DFT results

| compound | space group | system | functional | volume per atom [Å³/atom] |
|---|---|---|---|---|
| SnNbS2Se2 | P2/m, No. 10 | -2.4% biaxial strain parallel to (100) | PBE+D3(BJ) | 21.8 |
| Re2Zn2O7 | Fd-3m, No. 227 | - | PET-OMat-S (machine-learned potential) | 11.9 |